DFT results

scandium(III) selenide (Sc2Se3) (space group R-3m) was studied in LDA, where its CBM effective mass equals 0.51 m_e.